Formula  Symmetry  Method  Remark  Mixing enthalpy with respect to Imm2 SrZn2AlSi and Imm2 SrZn2AlGe [meV atom⁻¹]
Al3 Ge1 Si2 Sr3 Zn6  C2, no. 5  vdW-DF-cx  doubtful: it includes the strain energy of another functional's geometry  0.604